Computed values

Task: estimate the PBEsol result for a neutral platinum vacancy (V_Pt) (10-fold site) in HfPt₂NiSi₄ in Pm, no. 6 (calculated in a cell of 32 atoms).
Answer: N(E) within ~0.4 eV of E_F 0.376 states/eV per atom

Task: estimate the r2SCAN result for the (11-20) La₂AsSb surface in P6₃/mmc, no. 194 (11.0 Å thick film).
Answer: CBM depth below vacuum 3.47 eV